Calculated properties

Crystal; Symmetry; System; Method; Mean nearest-neighbor separation [Å]; Film thickness measured between the outermost atomic centers [Å]; Smallest interatomic separation [Å]
trigonal ScHfN; P3m1, #156; (11-20) facet, 6.4 Å film; r²SCAN; 2.096; 4.893; 2.003
tetragonal Nb3IrPt2; P4/mmm, #123; (110) facet, 6.0 Å film; r²SCAN; 2.740; 4.033; 2.700